Computed values

- intermetallic CoNiSn2 [Pmm2, no. 25]: PBEsol net magnetic moment μ 0.07 μ_B/atom